First-principles data

regular Si-O bond near the SiO2/4H-SiC(11-20) interface, 0.2 Å into the 4H-SiC from interface 1, total charge 0, reaction: Si-O + H2O → Si-OH + H-O | HSE06 + transition-state theory with a kT/h prefactor (remark: one path at one site in one model; may include a change elsewhere in the stack; the products have a lower arrangement; not checked against measurements) | log10 of the zero-point-corrected reverse rate per second (at 125 °C) -4.4 | log10 of the zero-point-corrected reverse rate per second (at 400 °C) 2.9